Computed values

interstitial H at the Σ5 (210)[001] symmetric tilt grain boundary in CsCl-type RuAl, one solute atom per 1.19 nm²; r2SCAN (remark: not checked against measurements; the host has moments that may be an artifact); Rice-Wang strengthening energy per solute atom (positive = strengthening, negative = embrittling), solute in its most stable site on either fracture surface -0.74 eV; Δ(2γ_int), solute at its most stable site on either fracture surface -0.10 J m⁻²; surface segregation energy from an interstitial site in bulk RuAl, solute at its most stable site on either fracture surface (negative if bound) -1.15 eV
a 2-atom Ir cluster on bare β-Mo2N(001), unreacted with the surface; RPBE (remark: the same calculation in r2SCAN+rVV10 missed its lab check; rests on an intact structure that is metastable against reacting with the surface); energy of the heaped or upright form less the flat-lying form 1.19 eV
monoclinic ZrO2, Zr vacancy, N↑ − N↓ equivalent to 1 μB at q = -1 and 0 μB at q = -2, higher-lying local minimum at q = -1; HISS + one-dimensional multiphonon theory with HSE06 coupling (remark: one charge is never the lowest (negative U); the host also self-traps holes; from an extrapolated curve; near or past the s-wave limit, so it only shows fast capture; such values missed their lab check badly, and real capture can be far faster); hole-capture cross section of the -2 charge state at 300 K, direct multiphonon process 2.4e-15 cm²
O-doped Σ9 (114)[1-10] symmetric tilt grain boundary of fcc Ir, area per solute atom of 1.25 nm²; r2SCAN (remark: only its sign was checked against measurements; the parted cell's thin grains changed as it relaxed); Rice-Wang strengthening energy per solute atom (positive = strengthening, negative = embrittling), solute in its most stable site on either fracture surface -2.53 eV; Δ(2γ_int), solute at its most stable site on either fracture surface -0.32 J m⁻²